With GW (G0W0 from r²SCAN), we obtain for tetragonal KAlTe2 (No. 84) (biaxially strained by +1.5% in the (001) plane) a theoretical E_gap of 3.9 eV.
Calculations on tetragonal BeMg3S4 (No. 121) with r2SCAN yield an orientationally averaged effective hole mass (harmonic average) of 0.677 m_0, a Hill shear modulus of 28.08 GPa, a modulus of elasticity (Hill average) of 74.13 GPa, a second-order elastic constant C11 of 92.81 GPa and a second-order elastic constant C12 of 56.55 GPa.
Calculations on tetragonal W4Ni (No. 87) (under biaxial strain of -3% in the (001) plane, other dimensions fixed) with MEAM (force field) (remark: doubtful: it relaxed to a cell whose proportions differ from the given one's by over 8%) yield an elastic strain energy of 60.78 meV atom⁻¹ and a mean in-plane normal stress in the tension-positive convention of -23.71 GPa.
Calculations on Sr2CuO2ClBr (I4mm) with r2SCAN yield a theoretical E_gap of 0.0 eV.